GdNiCu2 (No. 166) was studied in DFT-PBE, where its density equals 9.09 g/cm3, its formation energy with respect to competing phases equals 36 meV/atom, its E_coh equals 4.12 eV/atom and its electronic DOS g(E_F) equals 0.61 per eV per atom.